DFT results

r2SCAN ΔSCF run on beta-gallium oxide, Cl(O)-Be(Ga) pair, charge 0, on the Ga site with 4 O at 1.84 to 1.87 Å and the O site with 3 Ga at 1.84 to 1.94 Å, atom: Be with 3 O at 1.59 to 1.63 Å and 1 Cl at 2.21 Å, part of the defect (remark: such values missed their lab check, which had only other elements; functionals differ on Be's initial-state shifts) finished: initial-state contribution to the Be 1s core-level shift relative to substitutional Be on the Ga site in charge state -1 = 0.54 eV, final-state contribution to the Be 1s core-level shift relative to Be on the Ga site in charge state -1 = 0.02 eV
r2SCAN with semicore states run on amorphous In-Zn-O with In:Zn = 5:1, In atom (bonded to 5 O at 2.09 to 2.20 Å), defect-free, quenched sample 3 (remark: such values missed their lab check, which had only other elements; a learned potential made the glass) finished: ¹¹⁵In C_Q = 234 MHz
RPBE on r2SCAN geometries run on β-Si3N4(0001) with 6.0 NH2 and 6.0 NH per nm², after 4.0 exchanges per nm² of NH2 for F, one impact of a neutral 50 eV Ar atom, incident along the normal, aimed at a point 0.1 Å from the highest Si atom, on a line that passes 0.54 Å from H 0.8 Å above the top and 0.95 Å from N at the top, slab at 0 K (remark: not checked against measurements; a longer run might end differently; one trajectory, not a mean) finished: E(relaxed slab) + E(departed species at rest) − E(initial slab) − E(free projectile) = 5.78 eV
RPBE-D3//r2SCAN+rVV10 run on adsorbed HBr on clean GaP(110), coverage 0.80 per nm², reacted: split into Br (on Ga) and H (on P), 1 Br-H bond opened (remark: the same calculation in r2SCAN+rVV10 missed its lab check; other products may be lower) finished: ΔE_ads, reactive, from the gas phase (exothermic < 0) = -1.54 eV
hybrid DFT (HSE06) run on HfSiO4 [I41/amd], F on O's site next to La on Hf's site, charge -1, spin 1/2, about Cs symmetry, nucleus: F with 1 Si at 1.85 Å, 1 Hf at 2.37 Å and 1 La at 2.42 Å, part of the defect, 1.85 Å from the atom with the most spin (remark: this charge is never the stable one) finished: atomic spin population (Voronoi partitioning) = 0.000 electrons
DFT (r2SCAN) run on amorphous Ga-Zn-O with Ga:Zn = 5:1, O atom (bonded to 1 Ga and 2 Zn; 3.35 Å from the defect) at interstitial H (charge +1; as a hydroxyl; nearest metals Ga at 2.3 Å, Ga at 2.5 Å, Zn at 2.6 Å, Ga at 2.6 Å and Zn at 3.1 Å) (remark: not checked against measurements; a learned potential made the glass; without the cell's charged background, about 0.2 eV higher per unit of positive charge; with the core hole its sign may differ) finished: initial-state oxygen 1s core-electron binding energy minus its mean value in the film without defects = -0.08 eV, O 1s binding energy shift without final-state effects, relative to the same atom in the absence of the defect = 0.32 eV
rev-vdW-DF2 run on the transition state for diffusion of O into the Co/Si-terminated CoSi2(110) surface, the most weakly bound atom of an adsorbed layer of 9.9 O atoms/nm² (8 per cell), with the others left on the surface, between its most stable site up to 2.15 Å deep and that 2.15 to 4.3 Å deep finished: height of the oxygen atom over the uppermost atoms of the pristine surface = -1.64 Å, shortest d(O–Si) = 1.70 Å, shortest d(O–Co) = 1.93 Å, minimum separation between this O and the remaining O adatoms = 2.80 Å, Bader net atomic charge Q(O) = -1.42 e
DFT (r2SCAN) run on Zn₀.₆₇Mg₀.₃₃O, layered hexagonal, buckling suppressed by constraint, Y dopant on 12.5% and compensating V_cation on 6.25% of cation sites, stress-free, one quasi-random Zn23Mg16Y6O48 cell (remark: not checked against measurements) finished: energy relative to the wurtzite phase = 19.7 meV per formula unit
harmonic transition-state theory on rev-vdW-DF2 run on the reaction MoCl4* → MoCl3* + Cl* on Mo(321) precovered with 5.4 Al per nm², 1.11 nm² cell (remark: this method missed its lab check on clean surfaces' barriers; it may split as it lands; may be too fast, as any rise to the separated fragments isn't counted) finished: 200 °C forward rate constant, log10(k/s⁻¹) = 12.2, 300 °C forward rate constant, log10(k/s⁻¹) = 12.4, 400 °C forward rate constant, log10(k/s⁻¹) = 12.5
hybrid DFT (HSE06) run on cubic yttrium oxide [Ia3̄], Al(Y)-Al(Y) pair, charge -1, spin 1/2, on the Y site with 6 O at a mean 2.28 Å and the Y site with 6 O at a mean 2.28 Å, about C1 symmetry finished: total net spin on aluminum atoms = 0.01 electrons, total net spin on oxygen atoms = 0.37 electrons, total net spin on yttrium atoms = 0.62 electrons
hybrid DFT (HSE06) run on tetragonal strontium titanate [I4/mcm], Rh(Ti) defect, charge +1, spin 1, about C1 symmetry, nucleus: Rh with 6 O at 1.86 to 1.99 Å, part of the defect and with the most spin (remark: some of the distortion may be the host's own) finished: atomic spin population (Voronoi partitioning) = 1.146 electrons, s contribution to the site's PAW-sphere spin magnetisation = 0.004 electrons, atomic d spin population ρd (PAW sphere) = 1.146 electrons, f-orbital spin population in the atom's PAW sphere = -0.001 electrons
r2SCAN with semicore states run on amorphous In-Ga-Zn oxide (In:Ga:Zn = 1:4:1), Zn atom (bonded to 4 O at 1.89 to 2.22 Å), defect-free, quenched sample 5 (remark: such values missed their lab check; a learned potential made the glass) finished: zinc-67 quadrupolar coupling C_Q = 42.8 MHz
HISS run on zircon-type ZrSiO₄, V(O) defect, net spin 1 μB at charge -1 and 0 μB at charge -2, in a metastable form at charge -1 (remark: the spin is unsure; a lower electronic state was found; such values missed their lab check) finished: Franck–Condon shift dFC in charge state -1, from the geometry of charge state -2 = 1.06 eV, Huang-Rhys parameter for charge state -1, from the relaxed geometry of charge state -2 = 31, 1D effective phonon energy ħΩ, charge -1, -1/-2 CCD = 28 meV, Franck–Condon shift dFC in charge state -2, from the geometry of charge state -1 = 1.05 eV, Huang-Rhys parameter for charge state -2, from the relaxed geometry of charge state -1 = 27, 1D effective phonon energy ħΩ, charge -2, -1/-2 CCD = 31 meV
r2SCAN molecular dynamics run on Cu(111) loaded with 9.1 Cl per nm², starting from the bare surface, one impact of a neutral 15 eV Ar atom, incident along the normal, aimed at a point 0.1 Å from the highest atom, which is Cl, on a line that passes 0.11 Å from Cl 1.6 Å above the top and 1.10 Å from Cu 0.4 Å below the top, slab at 0 K, depths below the host's highest atom, negative above it (remark: one trajectory, not a mean) finished: nearest-neighbor distance of the projectile at t = 1.3 fs = 3.70 Å, nearest-neighbor distance of the projectile at t = 8.9 fs = 3.05 Å, nearest-neighbor distance of the projectile at t = 16.7 fs = 2.41 Å, nearest-neighbor distance of the projectile at t = 25.1 fs = 1.87 Å, nearest-neighbor distance of the projectile at t = 29.5 fs = 1.76 Å, nearest-neighbor distance of the projectile at t = 58.3 fs = 2.65 Å
DFT-PBEsol run on cubic rhodium (Rh) [Fm3̄m], [11̄2] step on the (110) surface, unreconstructed, one layer high, from the vicinal (7 5 -1) surface with terraces 6.5 Å wide, for the Rh atom with 10 neighbours within 3.20 Å finished: outward displacement from the bulk position normal to the vicinal surface = 0.00 Å, mean bond strain with respect to the bulk crystal = -0.6 %, centroid of the occupied d-projected DOS with respect to EF = -2.77 eV
rev-vdW-DF2//r2SCAN+rVV10 run on clean (111) surface of germanium in its 2×2 adatom reconstruction, reaction SiH3CH3(g) → SiH3* + CH3* (dissociative adsorption; SiH3 goes to the Ge rest atom and CH3 to the Ge adatom) at an adatom and the nearest rest atom (bare Ge and bare Ge), 1.66 nm² cell (remark: r2SCAN+rVV10 missed its lab check on barriers) finished: transition-state energy relative to the adsorbed state = 1.69 eV, ETS relative to separated reactants = 1.38 eV, energy barrier of the reverse step = 1.92 eV, overall energy barrier (largest rise from any state to a later one) = 1.69 eV
HSE06 on r2SCAN+rVV10 geometries run on monoclinic (P21/c) Hf0.5Zr0.5O2 with Sc on 9.38% of the cation sites and P on 9.38% of the cation sites, stress-free, one quasi-random Hf13Zr13Sc3P3O64 cell (remark: not checked against measurements) finished: HOMO energy relative to the polar Pca2_1 phase, anion-aligned = 0.07 eV, conduction band edge relative to that of the polar Pca21 phase, with levels aligned at the anions = -0.22 eV
DD-PBE0 on HSE06 geometries run on bixbyite In2O3 [Ia-3], Mg on In's site next to N on O's site, charge +1, spin 1/2, on the In site with 6 O at a mean 2.19 Å, about C1 symmetry, nucleus: O with 4 In at 2.14 to 2.24 Å, 2.72 Å from the atom with the most spin finished: isotropic ¹⁷O HFCC = -15.5 MHz, anisotropic part b of the ¹⁷O hyperfine interaction (A∥ = a_iso + 2b) = -6.25 MHz, ¹⁷O quadrupole coupling constant = 1.72 MHz, atomic spin population (Voronoi partitioning) = 0.035 electrons
ωB97M-V//ωB97X-D3(BJ) run on gas-phase dissociative ionization e⁻ + SiCl3(hmds) → SiCl2(hmds) + Cl⁺ + 2 e⁻, hmds: bis(trimethylsilyl)amido (remark: not checked against measurements) finished: thermochemical threshold at 0 K = 17.74 eV
r2SCAN with HSE06 band edges run on tetragonal zirconia (ZrO₂) [P4₂/nmc], Fe(Zr) defect (remark: less sure for a partly filled d or f shell; the host's gap may be too narrow; this method missed its lab check) finished: double acceptor level (2-/-) above Ev = 3.83 eV, double acceptor level (2-/-) below Ec = 1.88 eV
ωB97M-V/SMD//B3LYP-D4 run on the aqueous cleavage of the Si-Ge bond of Si(GeH3)(OH)2-GeH3 (a cluster model of SiGe) by HF, 6 further explicit waters, etchant at 1 mol/L, associative path (remark: this method missed its lab check) finished: relative Gibbs energy of the post-reaction complex (25 °C, separated reactants as zero) = -95.6 kJ/mol
PBEsol on HSE06 geometries run on periclase (magnesium oxide), Hᵢ-N(O) pair, charge -1, spin 1/2, about Cs symmetry, nucleus: O with 1 H at 1.92 Å and 6 Mg at 2.04 to 2.25 Å, 1.92 Å from the atom with the most spin (remark: this charge is never the stable one) finished: isotropic ¹⁷O HFCC = -84.4 MHz, anisotropic part b of the ¹⁷O hyperfine interaction (A∥ = a_iso + 2b) = -18.5 MHz, ¹⁷O quadrupole coupling constant = -0.46 MHz, atomic spin population (Voronoi partitioning) = 0.116 electrons
PBEsol ΔSCF on HSE06 geometries run on Si₄O₅N₂/Si(001), Si atom (bonded to 2 N at 1.84 to 1.85 Å and 2 Si at 2.35 to 2.54 Å; 1.5 Å from the defect's centre; 1.4 Å into the amorphous Si4O5N2 from the interface) at an N vacancy (charge +1; 1.6 Å into the amorphous Si4O5N2 from the interface) in a stack (remark: atoms' shifts narrowly missed their lab check; one small model of the interface; the frozen core made Si's shifts 12% too large in test molecules; includes this model's interface dipole) finished: Si 2p XPS chemical shift from the mean binding energy inside the defect-free silicon = 2.31 eV, initial-state contribution to the Si 2p core-level shift relative to the mean line position inside the defect-free Si = 1.75 eV, final-state shift ΔEFS(Si 2p) from the mean line inside defect-free Si = 0.56 eV
ωB97M-V/SMD//B3LYP-D4 run on the aqueous cleavage of the Si-F bond of Si(OH)3-F by acid hydrolysis with H3O⁺, 6 further explicit waters, etchant at 1 mol/L, associative path (remark: this method missed its lab check; probably too high, as the hydronium must stay beside the bond) finished: Gibbs energy of activation at 25 °C taken as the largest increase from the reactants or any preceding minimum = 77.0 kJ/mol, log₁₀(k_TST/s⁻¹) per bond (25 °C, [etchant] = 1 M) = -0.7, base-10 logarithm of the second-order rate constant per bond in L/(mol·s) from the Eyring equation at 25 °C and infinite dilution = -0.7